First-principles data

## O vacancy with added N near the interface of monoclinic HfO$_2$(001) on amorphous SiO$_2$, m-HfO$_2$ side of interface 1, defect-interface separation 2.5 Å
HISS results
remark: one site in one model; not checked against measurements
nitrogen binding energy (positive when bound, relative to the free atom) for a charge-conserving reaction at q = +2: 1.96 eV
nitrogen binding energy (positive when bound, relative to the free atom) for a charge-conserving reaction at q = +1: 3.66 eV
nitrogen binding energy (positive when bound, relative to the free atom) for a charge-conserving reaction at q = 0: 5.42 eV
nitrogen binding energy (positive when bound, relative to the free atom) for a charge-conserving reaction at q = -1: 9.23 eV
binding energy (positive if bound) relative to a free N atom (Fermi level at mid-gap of monoclinic HfO2): 4.92 eV
binding energy (positive if bound) relative to a free N atom (Fermi level at the CBM of monoclinic HfO2): 9.01 eV